Computed values

According to r2SCAN+D3(BJ), CdAsI (P21/m) (on the lattice of CdSbI) has a calculated band-gap energy of 0.00 eV.
According to DFT-LDA, Co₂NiCu intermetallic (P4mm) has a calculated band-gap energy of 0.00 eV.
According to MS-PBEl, MoNiAg₂Al₆ intermetallic (Amm2) (-3% strain along [100], no Poisson relaxation) has a calculated band-gap energy of 0.00 eV.
According to HSE06 hybrid DFT, Mg₃Hg₂S₄Se (I4̄m2) has a calculated band-gap energy of 1.63 eV.
At the MVS level, Ag₈Ni intermetallic (I4/mmm) (ε_biax = +3% in the (001) plane) shows a calculated band-gap energy of 0.00 eV.
According to r2SCAN+D3(BJ), bromoform (CHBr3) (P63) (at 8 GPa) has a calculated band-gap energy of 3.38 eV.
According to B3LYP, the tin platinum sulfide SnPtS₄ (P3m1) (-3% (0001) biaxial strain, out-of-plane dimension fixed) has a calculated band-gap energy of 1.95 eV.
According to HSE06 hybrid DFT, Y₂S₂Te (P3̄m1) has a calculated band-gap energy of 2.42 eV.
At the HSE06 hybrid DFT level, the rhodium gold germanide Rh₂AuGe (Fm3̄m) shows a calculated band-gap energy of 0.00 eV.
At the DFT-LDA level, CdBAsO₅ (P3₁21) shows a calculated band-gap energy of 1.61 eV.
According to r2SCAN meta-GGA, Zr₂TiCo₃Cu₆ intermetallic (Fmmm) (ε_biax = -1.6% in the (001) plane) has a calculated band-gap energy of 0.00 eV.
At the MS0 level, Zr2TiTaS8 (P-3m1) shows a calculated band-gap energy of 0.00 eV.
According to HSE06 hybrid DFT, In2Ga3AlAs6 (C222) (+3% biaxial strain in the (001) plane) has a calculated band-gap energy of 0.73 eV.
According to HSE06 hybrid DFT, Sr5N2Se2 (C2/m) (+3% biaxial strain in the (001) plane) has a calculated band-gap energy of 1.51 eV.
According to TM, YTiVIr₂ intermetallic (I4̄m2) (using the YTiNbIr₂ cell parameters) has a calculated band-gap energy of 0.00 eV.
According to HSE06+D3(BJ), Ti4SnSe10 (P-3m1) (remark: doubtful) has a calculated band-gap energy of 0.34 eV.
According to DD-r2SCANH, C₁₀H₁₀Cl₄N₂Pt (C2/m) (at 1.5 GPa) has a calculated band-gap energy of 3.13 eV.
At the HSE06 hybrid DFT level, HgMg3S4 (R3m) shows a calculated band-gap energy of 2.27 eV.
At the evGW0@PBEsol level, Cd₃Zn₂Se₄Te (Imm2) shows a calculated band-gap energy of 1.19 eV.
At the N12-SX level, CuAl2-type Cr₂B (ε_biax = +2% in the (001) plane) shows a calculated band-gap energy of 0.00 eV. Experiment gives unstrained Cr2B (tetragonal, I4/mcm) a band gap of 0 eV (metallic, no gap).
According to r2SCAN meta-GGA, Ge₃TeSSe₄ (P3m1) has a calculated band-gap energy of 0.00 eV.
At the AM05 level, the niobium palladium germanide NbPd₃Ge₂ (P6₃/mmc) shows a calculated band-gap energy of 0.00 eV.
At the evGW@r2SCAN level, α-Na₂CO₃ (-1.5% (0001) biaxial strain, out-of-plane dimension fixed) shows a calculated band-gap energy of 7.27 eV.
According to RS-DDH, MgCd5Se6 (C222) has a calculated band-gap energy of 1.77 eV.